DFT results

formula; system; theory; remark; stable charge state q at EF = EV (Si0.5Ge0.5) [e]; q (EF at Si0.5Ge0.5 CBM) [e]
V_O+H near the SiO2/relaxed Si0.5Ge0.5(001) interface; z = 0.0 Å into amorphous SiO2, with z = 0 at interface 1; r2SCAN; "one site in one model; shallow levels aren't counted"; 1; -1